formula  symmetry  functional  mean atomic volume [Å^3/atom]
BSeF  Amm2  rVV10  19.4